{"compound": "AbA-CaC-AbA polytype of 3-layer MoS2", "system": "stacking notation starts at the bottom, capitals mark anions", "method": "LDA", "remark": "not checked against measurements", "lattice parameter fixed to that of the isolated monolayer [Å]": 3.120, "electrostatic potential of the top vacuum region relative to the bottom one [mV]": 0.0, "out-of-plane polarization P_2D (positive upward) [pC/m]": 0.000}
{"compound": "5-layer stack of BN in Ab Ca Bc Ca Ab stacking", "system": "stacking notation starts at the bottom, capitals mark anions", "method": "LDA", "remark": "not checked against measurements", "lattice parameter fixed to that of the isolated monolayer [Å]": 2.489, "electrostatic potential of the top vacuum region relative to the bottom one [mV]": 0.0, "out-of-plane polarization P_2D (positive upward) [pC/m]": 0.000}
{"compound": "5-layer stack of WSe2 in AbA BcB AbA BcB CaC stacking", "system": "stacking notation starts at the bottom, capitals mark anions", "method": "optB86b-vdW", "remark": "not checked against measurements", "lattice parameter fixed to that of the isolated monolayer [Å]": 3.297, "per-interface interlayer cohesive energy [meV Å⁻²]": 24.83, "electrostatic potential of the top vacuum region relative to the bottom one [mV]": -101.7, "out-of-plane polarization P_2D (positive upward) [pC/m]": -0.900}
{"compound": "vdW stack of 4 WS2 monolayers in AbA/CaC/AbA/BcB registry", "system": "stacking notation starts at the bottom, capitals mark anions", "method": "optB86b-vdW", "remark": "not checked against measurements", "lattice parameter fixed to that of the isolated monolayer [Å]": 3.168, "per-interface interlayer cohesive energy [meV Å⁻²]": 25.05, "electrostatic potential of the top vacuum region relative to the bottom one [mV]": -57.8, "out-of-plane polarization P_2D (positive upward) [pC/m]": -0.512}